Simulation summary

Compound; System; Theory; Remark; d_min(O–Hf) [Å]; Distance from O to its farthest bonded Hf neighbor [Å]; O–Hf bond length to the adsorbate [Å]
OH-terminated m-HfO₂(-111) (terminal OH: 2.3 nm⁻², bridging OH: 2.3 nm⁻²); "surface O atom (bonded to 2 Hf, and to Hf of the adsorbate; 0.7 Å below the adsorbate-free surface's top heavy atom) beside the adsorbed product of the step O-H* + O-Hf(C5H5)(NMe2)2* → (O)2Hf(C5H5)(NMe2)* + HNMe2 (earlier: HfCp(NMe2)3 binds at O-H and loses NMe2 as HNMe2), θ = 0.76 nm⁻²"; r2SCAN+rVV10; the product may have lower forms; 2.04; 2.14; 2.06